Simulation summary

* amorphous SiO2 with 4.1×10¹⁴ OH/cm², 1-hexyne adsorbed, in-plane cell area 1.45 nm²: transition-state theory on rev-vdW-DF2//r2SCAN+rVV10 (remark: not checked against measurements; one patch of a glass that a learned potential made; the slab has a lower form) Arrhenius activation energy of molecular desorption (250 °C) 0.77 eV, log10 of the rate constant of molecular desorption in s⁻¹ (150 °C) 8.0, log10 of the rate constant of molecular desorption in s⁻¹ (250 °C) 9.8, log10 of the rate constant of molecular desorption in s⁻¹ (350 °C) 11.0, log10 of the rate constant of molecular desorption in s⁻¹ (450 °C) 11.8
* InGaZnO4 (IGZO) (P2/m, no. 10), Hf_In–Vac_In complex, Ga and Zn ordered in rows, charge -1, spin 1/2, on the In site with 6 O at a mean 2.19 Å and the In site with 6 O at a mean 2.19 Å, about C1 symmetry, nucleus: In with 6 O at 2.10 to 2.26 Å, 2.23 Å from the atom with the most spin: PBEsol on HSE06 geometries quadrupole coupling eQVzz/h of ¹¹⁵In 143 MHz, net spin on the atom (in its Voronoi cell) -0.004 electrons
* AlMe2Cl adsorbed on hydroxylated monoclinic HfO2(-111), with 2.3 terminal OH and 2.3 bridging OH per nm², coverage 0.76 per nm², intact: RPBE-D3//r2SCAN+rVV10 (remark: not checked against measurements) adsorption energy (against half a free [AlMe2Cl]2 molecule) -1.37 eV
* c-[C(CH(CH3)2)CH2CH2CH(CH3)CHCH]* → c-[C(CH(CH3)2)CH2CH2C(CH3)CHCH]* + H* on Ru(10-11): r2SCAN+rVV10//rev-vdW-DF2 (remark: not checked against measurements) reaction energy (each species adsorbed separately) -0.63 eV
* H-passivated Si(100)-2×1 surface made up of H–Si–Si–H dimers, gain peak (mostly the antisymmetric deformation of CH3 bonded to N; the higher in wavenumber of 2 such) in the infrared difference spectrum (after less before, reacting groups only, field normal to the surface, 20 cm-1 line width) of the step Si-H* + Hf(NEtMe)4 → Si-Hf(NEtMe)3* + HNEtMe, 1.2 nm² per periodic cell: r2SCAN+rVV10 (remark: the product may have lower forms) harmonic wavenumber 1496 cm-1
* clean Mo(110) surface, reaction [C4H4N]* + MoCl5 → Cl* + [C4H4N]MoCl4* at a full inhibitor layer of pyrrole (bound by pyrrole → C4H4N* + ½ H2; 4.6 per nm²), in-plane cell area 1.54 nm²: r2SCAN+rVV10 (remark: an unconfirmed saddle) Bader charge of the reacting N atom at the transition state -1.17 e, Bader charge of the reacting Cl atom at the transition state -0.62 e
* polar orthorhombic (Pca21) ZrO2 with Al on 6.25% of the cation sites and compensating vacancies on 1.56% of the O sites, (001) epitaxial film, biaxial strain of -1%, alloy modelled by one Zr30Al2O63 SQS, spatially uniform switching by oxygen transit through the metal planes, via Pbcm: HSE06 on r2SCAN+rVV10 geometries computed band gap (at the transition state) 4.88 eV